{"formula": "L12 Rh₃V", "xc": "PBEsol+DMFT", "maximum dynamically screened moment of a d shell in the paramagnetic state [μB]": 0.126, "largest instantaneous d-electron local moment [μB]": 1.856}
{"formula": "orthorhombic manganese dioxide (MnO₂)", "sg": "No. 58", "case": "neutral lithium at an interstitial site, supercell of 24 atoms", "xc": "PBEsol+DMFT", "maximum dynamically screened moment of a d shell in the paramagnetic state [μB]": 2.895, "largest instantaneous d-electron local moment [μB]": 3.111}
{"formula": "hexagonal Sn₂Ga₃NiY₃ (101̄0) surface", "sg": "No. 189", "case": "6.2 Å thick film", "xc": "PBEsol+DMFT", "maximum dynamically screened moment of a d shell in the paramagnetic state [μB]": 0.038, "largest instantaneous d-electron local moment [μB]": 1.021, "quasiparticle mass enhancement": 1.033}
{"formula": "tetragonal V₂ZnO₄", "xc": "PBEsol+DMFT", "remark": "not the ground state", "maximum dynamically screened moment of a d shell in the paramagnetic state [μB]": 1.913, "largest instantaneous d-electron local moment [μB]": 2.137}
{"formula": "corundum-type Ti2O3", "sg": "R-3c", "case": "Y substituting for Ti, 1 in 16", "xc": "PBEsol+DMFT", "maximum dynamically screened moment of a d shell in the paramagnetic state [μB]": 0.310, "largest instantaneous d-electron local moment [μB]": 1.354}
{"formula": "tetragonal Li₂RuZr₃", "sg": "No. 123", "xc": "PBEsol+DMFT", "maximum dynamically screened moment of a d shell in the paramagnetic state [μB]": 0.113, "largest instantaneous d-electron local moment [μB]": 1.483, "quasiparticle mass enhancement": 1.040}
{"formula": "CoAlF6", "sg": "R-3", "case": "(10-10) surface, 4.3 Å film", "xc": "PBEsol+DMFT", "maximum dynamically screened moment of a d shell in the paramagnetic state [μB]": 3.818, "largest instantaneous d-electron local moment [μB]": 3.839}
{"formula": "tetragonal SnTiZr (100) surface", "sg": "No. 139", "case": "4.0 Å thick film", "xc": "PBEsol+DMFT", "maximum dynamically screened moment of a d shell in the paramagnetic state [μB]": 0.635, "largest instantaneous d-electron local moment [μB]": 1.764, "quasiparticle mass enhancement": 1.300}